Calculated properties

Within r2SCAN+rVV10, O<sub>3</sub> adsorbed at the bare (010) face of α-MoO<sub>3</sub> (associative (non-dissociative) adsorption at 0.77 nm⁻²) is found to have a shortest nonbonded distance from O of the adsorbed species to Mo of the substrate surface of 3.60 Å and a largest change in d(O–O) from the free to the adsorbed molecule of 0.006 Å.